Calculated properties

r2SCAN on r2SCAN+rVV10 geometries gives a Cl atom (bonded to Si; one of 6 alike) of intact adsorbed Si2Cl6 on Si(100)-(2×1) slab with one NH$_{2}$ at the same end of every dimer in a row and one H at the opposite end (coverage 0.85 per nm²) a ground-state QTAIM charge of Cl of -0.74 e, a Bader charge on Cl in the core-hole state, including the charge of the hole of -0.01 e, an adsorbate Bader electron gain in the core-hole state (overstates charge transfer) of 0.13 and a difference between the highest and lowest initial-state Cl 2p3/2 shifts of like atoms of 0.35 eV.
DFT-PBEsol predicts that Sn on Zn's site next to a vacancy of Zn in zinc-blende ZnS (F-43m) (in the lowest form on its migration path) (remark: a rival form or path lies close; not checked against measurements) has a lowest eigenvalue of the elastic dipole tensor in charge state 0 (positive for lattice expansion) of 0.1 eV, a middle principal value of the elastic dipole tensor P$_{ij}$ at q = 0 (positive = expands the crystal) of 0.6 eV and a highest principal component of the elastic dipole tensor, P$_{max}$ (charge state 0, positive for expansion of the host) of 0.8 eV.
r2SCAN on r2SCAN+rVV10 geometries gives the reaction Si-O + HBr → Si-Br + H-O of one molecule with one Si-O bond in amorphous organosilicate dielectric (SiCOH) averaging 0.33 methyl groups per silicon atom (simulated as Si$_{30}$C$_{10}$O$_{55}$H$_{30}$) (at one 1.65 Å bond picked for a low transition state, with the attacked Si bonded to 3 O and 1 C, and the leaving O to 2 Si at an angle of 122° to the bond) (remark: the same calculation in r2SCAN+rVV10 missed its lab check on reaction energies; the glass is a bond-switching model) a net reaction energy E$_{rxn}$ (reference: molecule in vacuum and empty glass matrix, negative values favorable) of 0.50 eV.
DFT-r2SCAN gives an In atom (bonded to 5 O; 3.60 Å from the defect) at interstitial H (charge -1; as H on metal; nearest metals Zn at 1.6 Å, In at 1.8 Å, Zn at 2.3 Å, Zn at 3.3 Å and In at 3.4 Å) in amorphous ternary oxide containing indium and zinc in a mole ratio of 1 to 2 (remark: such values missed their lab check, which had only other elements; a learned potential made the glass; usually not the lowest form at this charge; the sign means little, as η is near 1) a ¹¹⁵In quadrupolar coupling constant C_Q of -141 MHz and a η (EFG) of 0.98.
DFT-HSE06 gives a complex of a F atom occupying an O lattice site and a Zn atom occupying an Al lattice site in alpha-aluminum oxide (charge +1, spin 1/2, about C1 symmetry, nucleus: O with 4 Al at 1.87 to 2.03 Å, 2.51 Å from the atom with the most spin) an atomic p spin population ρ$_{p}$ (PAW sphere) of 0.104 electrons.
LAK ΔSCF on r2SCAN geometries predicts that an amorphous ternary oxide containing gallium and zinc in a mole ratio of 1 to 1 (defect-free, quenched sample 7) (remark: such values missed their lab check; a learned potential made the glass) has a Δ(ΔBE) vs. crystalline β-Ga$_{2}$O$_{3}$ (mean O 1s BE minus mean Ga 2p BE) of -0.09 eV and a change in mean BE(O 1s) − mean BE(Zn 2p) vs. crystalline ZnO of -0.28 eV.
RPBE gives Al_Si at the CoSi$_{2}$(111) (Si-terminated)/TaN(0001) (WC-type, N-terminated) coincidence interface (one solute atom per 0.86 nm², matched at 7:12 surface cells, rotated by 10.9°, TaN strained by -2.2% and -2.2%) (remark: the same calculation in r2SCAN missed its lab check; an idealized interface, with no sites tried inside the TaN; a lower structure may exist; the clean interface may be only metastable; the conductor would break within itself first; the fracture surfaces are metastable) a Rice-Wang embrittlement energy per solute atom, signed negative for embrittlers and positive for cohesion enhancers, solute ending up on the TaN fracture surface of 0.05 eV.
LAK on r2SCAN+rVV10 geometries predicts that 2H-WS2 (P63/mmc) with N on 1% of the S sites (3.7×10²⁰ cm⁻³) (bulk layered crystal, periodic array of neutral dopants, at the undoped r2SCAN+rVV10 lattice, no spin-orbit coupling) (remark: not checked against measurements) has an ε$_{v}$ − ε$_{F}$ of 0.203 eV and an E$_{CBM}$ − E$_{F}$ of 1.321 eV.
HISS predicts that a complex of a Sc atom occupying a Hf lattice site and the Cu interstitial in monoclinic hafnia (net spin 1 μB at charge +1 and 0 μB at charge 0) has a generalized coordinate change ΔQ, charge states +1/0 of 5.43 amu^½ Å and a max. atomic displacement, +1/0 of 0.57 angstrom.
HSE06 on r2SCAN geometries gives rutile GeO$_{2}$ (P42/mnm) with W at 4.17% of the Ge positions and a dopant density of 1.5 × 10²¹ /cm³ (periodic array of neutral dopants, at the undoped r2SCAN lattice, site symmetry mmm, no spin-orbit coupling) (remark: not checked against measurements; another form is close in energy, and other methods may prefer it; one dopant per cell can't show mixed charge states) a ratio of free-carrier concentration in the host bands to dopant concentration of 0.00.
rev-vdW-DF2//r2SCAN+rVV10 gives the reaction Hf(OiPr)* + 3 F* → Hf vacancy + HfF3(OiPr)(g) at a top Hf atom (originally bonded to 6 F; already out on the surface, 6.3 Å from its lattice site) on fluorinated monoclinic HfO2(-111), with 18.3 F per nm² (in a rebuilt form of the surface, 1.31 nm² cell) (remark: not checked against measurements; a state may be metastable; the surface has many rebuilt forms, and lower ones may exist; the surface is metastable, as it has a lower form) an etch product desorption energy of 1.96 eV.
DD-PBE0 on HSE06 geometries gives a complex of substitutional B and substitutional S in germanium (Ge) (at the measured lattice, charge 0, spin 1/2, about Cs symmetry, nucleus: B with 1 S at 2.01 Å and 3 Ge at 2.13 to 2.18 Å, part of the defect, 4.16 Å from the atom with the most spin) an isotropic hyperfine parameter a for ¹¹B of -0.19 MHz, an axial part b of the boron-11 hyperfine tensor (where A∥ = a + 2b) of 1.28 MHz, a nuclear quadrupole coupling constant of ¹¹B of 1.06 MHz and a site spin magnetisation (Voronoi-cell integration) of 0.018 electrons.
RPBE//r2SCAN+rVV10 gives the reaction GaMe3 → GaMe2* + Me* (dissociative adsorption) on adsorbate-free (10$\bar{1}$0) surface of wurtzite-type ZnO (1.34 nm² cell) (remark: r2SCAN+rVV10 missed its lab check on barriers; a lower path may exist) an activation energy from the adsorbed state of 0.55 eV, a transition state energy with respect to the isolated reactants of 0.06 eV and a reverse activation barrier E$_{a}$(rev) of 0.52 eV.
CCSD(T)//ωB97X-D3(BJ) predicts that the gas-phase reaction of Al(CH3)2Cl with (CH3)2NNH2 to form Al(CH3N(CH3)NH)(CH3)Cl by proton transfer and CH4 elimination (remark: the same calculation in ωB97M-V missed its lab check on activation energies) has an activation enthalpy at 298 K relative to the separated reactants on the singlet surface of 10.9 kJ/mol.
PBEsol ΔSCF on r2SCAN+rVV10 geometries gives a surface Ti atom (bonded to 5 O, and to Cl of the adsorbate; 1.6 Å below the adsorbate-free surface's top heavy atom; one of 2 alike) beside intact adsorbed SiCl4 on hydroxylated anatase TiO$_{2}$ (001) facet with 4.7 singly coordinated OH groups per nm² (coverage 0.78 per nm²) (remark: its lab check passed, but had no case like this; the real surface's full reconstruction is left out; less sure for a transition metal in a compound) a Ti 2p3/2 core-level shift with respect to the substrate line of -0.06 eV.
r2SCAN+rVV10 predicts that a cluster of 6 Pd atoms on the bare NiAl(110) surface (lowest flat-lying form) has a smallest Pd-Pd separation within the cluster of 2.73 angstrom, a shortest interatomic distance to Al in the surface of 2.39 angstrom, a total Bader charge of the cluster of -4.00 e, a net Hirshfeld spin moment of the cluster of 0.0 μB and an adhesion energy of the cluster to the support, without cluster relaxation energy (positive = attractive) of 17.09 eV.
B3LYP-D4/C-PCM gives the first transition state in the aqueous cleavage of the Ge-Ge bond of Ge(GeH3)(OH)2-GeH3 (a cluster model of germanium) by OH⁻ (6 further explicit waters, etchant at 1 mol/L, associative path; at this point: Ge-O forms and H transfer) a Ge–Ge(leaving group) distance of 2.440 angstrom, an unsigned wavenumber of the imaginary mode of 879 cm^-1, an interatomic distance r(Ge-O) for the developing bond of 2.884 angstrom and a forming bond–leaving group bond angle of 76 degrees.
DFT-r2SCAN predicts that a Ga atom (bonded to 5 O; 3.04 Å from the defect) at interstitial H (charge -1; as H on metal; nearest metals Ga at 1.7 Å, In at 1.9 Å, Ga at 3.0 Å, Ga at 3.3 Å and In at 3.3 Å) in amorphous ternary oxide containing indium and gallium in a mole ratio of 1 to 2 (remark: such values missed their lab check; a learned potential made the glass; usually not the lowest form at this charge) has a ⁷¹Ga QCC (C_Q) of 15.5 MHz and a η (EFG) of 0.53.
r2SCAN-D4//ωB97X-D3(BJ) gives gaseous Cr(C6H6)(CO)3 (name: (benzene)tricarbonylchromium) (remark: not checked against measurements; the double hybrid and the other functionals disagree; the ion is at best metastable; a dipole-bound anion wouldn't show in this basis) an electron affinity E(optimized neutral) − E(optimized anion) of 0.41 eV.
HSE06 on r2SCAN+rVV10 geometries gives vacancy-compensated Pr-doped HfO$_{2}$ (monoclinic, P21/c) with 12.5% Pr on cation sites and 3.12% vacancies on O sites (stress-free, one quasi-random Hf28Pr4O62 cell) (remark: not checked against measurements; 4f levels left out) a computed band-gap energy (counting any defect levels) of 5.31 eV.
DFT-r2SCAN predicts that diffusion of the pair of substitutional Cl and a vacancy on N sites in bulk WC-type TaN (remark: not checked against measurements; not relaxed in its magnetic state) has a barrier to migration of 4.24 eV.
r2SCAN+rVV10 gives the band of the Hf-O stretch of O bonded to Hf and La (mixed with the motion of the slab's own bonds; one mode per cell) at the reacting site after the step La-O-H* + Hf(NMe2)4 → La-O-Hf(NMe2)3* + HNMe2 (earlier: LaCp3 binds at O-H and loses Cp as CpH, then H2O replaces the grafted group's Cp with OH, releasing CpH (twice)) on Q³ α-cristobalite SiO$_{2}$(101) surface (4.9 SiOH nm⁻²) (1.6 nm² cell) (remark: other bonds also changed, which the equation doesn't show; the product may have lower forms; less sure, as it couples to atoms that were held) a weight of the assigned motion in the band of 47 %.
DFT-r2SCAN predicts that P21/c ZrO$_{2}$ with 6.25% of the cations replaced by Ca and 12.5% by Nb (stress-free, one quasi-random Zr26Nb4Ca2O64 cell) has an average low-frequency dielectric constant at constant strain of 21.5, a smallest principal component of the clamped static dielectric tensor of 17.3, a middle principal static relative permittivity at fixed strain of 22.5 and a highest principal static relative permittivity at constant strain of 24.7.
DFT-HSE06 gives a Sn atom occupying a Zn lattice site in zinc telluride (ZnTe) (in its lowest form at each charge) (remark: not checked against measurements) a (+/2+) double donor level above the valence band of 0.72 eV, a shift per unit pressure of the (+2/+1) defect level measured from the valence band edge, E$_{T}$ − E$_{V}$ of 0 meV/GPa and a pressure coefficient of E$_{C}$ − ε(+2/+1) of 110 meV/GPa.